Simulation summary

We ran PET-OMat-S (machine-learned potential) on cubic ordered FeCo₂In₀.₇₅Ga₀.₂₅ in Pm3̄m, no. 221 and found that its arithmetic mean of the Voigt and Reuss shear moduli is 64.89 GPa, its Young's modulus E in the Hill approximation is 172.0 GPa, its maximum phonon frequency at Γ (simulation cell) is 268.3 cm⁻¹, its alloy formation enthalpy from the Fm3̄m parent compounds FeCo₂Ga and FeCo₂In is 3.486 meV/atom, its ν_VRH is 0.325 and its v_L (polycrystal) is 5.299 km s⁻¹.
When phosphorus at the antimony position in famatinite Cu₃SbS₄ in I4̄2m, no. 121 (1 in 4) is calculated with DFT (r2SCAN), the substitution energy is -0.17 eV.
We ran DFT (PBEsol) on Fe3C-type Pt₃Si(001) (11.0 Å film) and found that its near-Fermi-level density of states (DOS, window half-width ≈ 0.2 eV) is 0.463 states/eV per atom.
When trigonal Hf₃Ti₃GeSi₂ in P31m, no. 157 is calculated with DFT (r2SCAN), the near-Fermi-level density of states (DOS, window half-width ≈ 0.4 eV) is 0.584 states/eV per atom.